First-principles data

According to r2SCAN, La3Mg3In8 in Immm has a reflectance (λ = 450 nm) of 61 %, a reflectance (λ = 550 nm) of 60 %, a reflectance (λ = 633 nm) of 61 % and a reflectance (λ = 650 nm) of 60 %. According to HSE06, Cd2ZnSe2S in Cmc21 has a calculated band gap of 2.0 eV. At the r2SCAN level, Ca$_3$K$_2$Si$_3$O$_{10}$ in P$\bar{1}$ shows an average net Bader charge per K atom of 0.84 e, an average net Bader charge per Ca atom of 1.62 e, an average net Bader charge per Si atom of 3.31 e and an average net Bader charge per O atom of -1.65 e. According to r2SCAN, ReNaF$_8$ in P4/nmm has a mean atomic volume of 12 Å³/atom.